Computed values

r2SCAN+rVV10 predicts that HgBe3F6 (space group R3m) has a formation energy per atom of -3.11 eV/atom.
r2SCANh predicts that tetragonal LiTaOF₄ (space group P4/n) has a formation energy per atom of -3.41 eV/atom.
r2SCAN+rVV10 gives tetragonal HgBeSe₂ (space group I4̄2d) a formation energy per atom of -0.57 eV/atom.
DFT (r2SCAN) predicts that trigonal HfTeSe (space group P3m1) has a formation energy per atom of -1.28 eV/atom.
r2SCAN+rVV10 gives CdZnSb4 (space group F222) a formation energy per atom of -0.01 eV/atom.
DFT (r2SCAN) gives Ti2Ta2PtC3 (space group P63/mmc) a formation energy per atom of -0.84 eV/atom.
DFT (r2SCAN) gives rhombohedral ordered Ba₀.₇₅Ca₀.₂₅CeP₂ (space group R3̄m) a formation energy per atom of -1.45 eV/atom.
When CuZn2 (phase not stated) is measured, the formation enthalpy is -10.413 kcal/mol. r2SCAN+rVV10 predicts that monoclinic CuZn₂ (space group P2₁/m) has a formation energy per atom of -0.09 eV/atom.